compound	symmetry	method	remark	max abs(m) in Ce atomic spheres [Bohr magnetons]
Ce3Tb5N8	R-3m	HSE06	4f moments left out	0.81